Computed values

[ωB97M-V/SMD//B3LYP-D4] aqueous oxidation of the Si-Si bond of SiH2(NH2)-SiH3 (a cluster model of silicon-rich nitride) by HO2⁻, explicit solvation by 3 extra waters, 1 molar etchant, oxidation in more than one elementary step (remark: this method missed its lab check): electronic energy of the product complex relative to the separated reactants = -593.1 kJ/mol
[ωB97M-V/SMD//B3LYP-D4] reaction Si(OH)F₂-OH + HF + H₃O⁺ (Si–O cleavage, aq), with 3 extra water molecules treated explicitly, 1 mol L⁻¹ preassembled etchant, via an associative pathway (remark: this method missed its lab check): electronic energy of the product complex relative to the separated reactants = -54.5 kJ/mol